Simulation summary

## CuGaHfSe3 [Cmcm]
r2SCAN results
number of electrons in occupied 4s states per Ga atom: 1.9
occupied Ga 4s band center relative to the valence band maximum: -4.25 eV
number of electrons in occupied 4p states per Ga atom: 1.0
number of electrons in occupied 3d states per Cu atom: 9.7
occupied Cu 3d band center relative to the valence band maximum: -2.55 eV
number of electrons in occupied 5d states per Hf atom: 2.8

## FrCuPaSe3 [Cmcm]
r2SCAN+rVV10 results
number of electrons in occupied 3d states per Cu atom: 9.7
occupied Cu 3d band center relative to the valence band maximum: -2.72 eV
number of electrons in occupied 6d states per Pa atom: 2.5
number of electrons in occupied 5f states per Pa atom: 1.9
occupied Pa 5f band center relative to the valence band maximum: -1.02 eV
number of electrons in occupied 4p states per Se atom: 4.6